## dried amorphous SiO2 surface with strained, exposed Si and a free OH density of 1.4 nm⁻², C atom (bonded to 3 H and C) of intact adsorbed BuNH2, at a coverage of 0.69/nm²
r²SCAN ΔSCF on r²SCAN+rVV10 geometries results
remark: not checked against measurements; one small patch, and a learned potential made the glass; the surface is metastable, as it has a lower form
core-level C 1s binding-energy shift (relative to C bonded to 3 H and C in gaseous BuNH2): -0.15 eV
initial-state part of the C 1s shift (relative to C bonded to 3 H and C in gaseous BuNH2): 0.62 eV
final-state (screening) part of the C 1s shift (relative to C bonded to 3 H and C in gaseous BuNH2): -0.77 eV